| Crystal | System | Functional | Remark | Reactive adsorption energy from the gas (negative if exothermic) [eV] |
|---|---|---|---|---|
| CH2 on trimethylsilylated α-cristobalite SiO2(101) (2.4 OSiMe3 and 2.4 OH per nm²) | coverage 0.61 per nm², reacted: C2H5 (with CH3 from the surface, on Si) | rev-vdW-DF2//r²SCAN+rVV10 | not checked against measurements; one of several forms of this termination; other products may be lower | -4.44 |